Calculated properties

Task: estimate the r2SCAN result for the (0001) facet of geikielite (TiMgO3) (R-3) (thickness t = 4.6 Å).
Answer: mean distance to the nearest neighbour 1.896 Å, distance between the film's outermost nuclei 3.119 Å and shortest distance between two atoms 1.893 Å

Task: estimate the revPBE result for the (100) facet of NbAs2 (C2/m) (thickness t = 4.1 Å) (remark: doubtful: it includes the strain energy of another functional's geometry).
Answer: surface energy 0.81 J/m²

Q: What does vdW-DF-cx give for MoSeTe (P-3m1)?
A: The calculated smallest direct gap is 1.217 eV.

Task: estimate the LDA result for NiPd3GeSi3 (Pm) (remark: doubtful: it includes the strain energy of another functional's geometry).
Answer: energy of mixing from Ni4GeSi3 and Pd4GeSi3 in the Pm structure 20.19 meV/atom

Q: What does rVV10 give for Au substituting for Ge in GeBi2Te4 (R3m) (1 in 4)?
A: The lattice constant a is 4.418 Å, the lattice constant c is 42.16 Å, the mean distance from the doped site to its 3 nearest neighbours is 2.748 Å and the change in volume per atom is -0.512 %.

Q: What does PET-MAD-S 1.6+D3(BJ) (machine-learned potential) give for Sc4In3AlN8 (Cm)?
A: The volume is 11.3 Å³ per atom.

Q: What does PET-OMat-S (machine-learned potential) give for Nb3Ta2ZrN6 (Amm2)?
A: The shear modulus (Hill average) is 162.9 GPa, the Young's modulus (Hill average) is 416.7 GPa and the Poisson's ratio (Hill average) is 0.279.

Q: What does PBE give for Mg substituting for Sc in ScNb3Re2 (Cm) (1 in 6)?
A: The density of states within about 0.4 eV of the Fermi level is 0.584 states/eV per atom.

Q: What does LDA give for Ni3CoZr2Si4 (C222) (remark: doubtful: it includes the strain energy of another functional's geometry)?
A: The energy of formation is -0.90 eV per atom.

Task: estimate the EAM (force field) result for Ni4FePt3 (I4/mmm).
Answer: transverse speed of sound in a polycrystal 1.887 km/s and elastic Debye temperature 277.0 K

Q: What does LDA give for the point defect Bi_i^{0} in Bi2ScSbTe6 (Cm) (relative to the pure elements, supercell of 30 atoms) (remark: doubtful: it includes the strain energy of another functional's geometry)?
A: The defect formation energy is 1.86 eV.

Task: estimate the r2SCAN result for the (11-20) facet of hexagonal Ag2O (P-3m1) (thickness t = 4.6 Å).
Answer: work function 5.20 eV

Q: What does PBE give for ordered BaSe1.5S0.5 (P1)?
A: The mean distance from Se to its nearest neighbour is 2.401 Å.

Task: estimate the HSE06@PBE result for the (100) facet of rutile GeO2 (P4_2/mnm) (thickness t = 6.6 Å).
Answer: calculated smallest direct gap 4.152 eV
Experiment gives bulk GeO2 (rutile, P42/mnm) a band gap of 4.6 eV.

Task: estimate the PBEsol result for GeSc2SeTe2S (Imm2).
Answer: energy of formation -1.01 eV per atom

Task: estimate the PBE+D3(BJ) result for the (11-20) facet of CuPt-ordered In0.5Al0.5P (R3m) (thickness t = 4.0 Å).
Answer: ionization potential 5.73 eV

Q: What does rev-vdW-DF2 give for the point defect Sb_Te in MoWSe3Te (P3m1) (on 1 of 4 sublattice sites) (remark: doubtful: the moment doesn't fit the electron count, so bands are partly filled on this k-mesh)?
A: The net spin moment of the cell is 0.628 μB and the largest spin moment on one atom is 0.074 μB.

Task: estimate the PBEsol result for TiW2Ta2C5 (I4/mmm).
Answer: lattice constant a 3.098 Å, lattice constant c 21.80 Å, density 13.29 g/cm³, mean distance to the nearest neighbour 2.143 Å and shortest distance between two atoms 2.090 Å

Q: What does LDA give for a sheet of CdI2-type NiO2 (4L)?
A: The cleavage energy is 0.31 J/m².

Q: What does PBEsol give for a (001) film of Ni2Pt (approx. thickness: 12 Å, orientation: {110} (parent cubic basis), substitution: Cu for outermost Ni)?
A: The net moment is 0.35 μB per atom.

Task: estimate the PBEsol result for the (11-20) facet of PtBaSb (P-6m2) (thickness t = 9.1 Å).
Answer: surface energy 0.80 J/m²

Task: estimate the PBEsol result for the (110) surface of WGeSi (I4mm) (11.5 Å film).
Answer: surface energy 2.26 J/m²

Task: estimate the r2SCAN result for CoIr2 (C2/c) (remark: doubtful).
Answer: largest spin moment on one atom 1.730 μB

Task: estimate the HSE06 result for the (11-20) facet of ordered Cd0.5Hg0.5Se (P3m1) (thickness t = 6.6 Å).
Answer: electron affinity 4.14 eV